## MnFe in P-6m2
PBEsol+DMFT results
calculated E_gap: 0.00 eV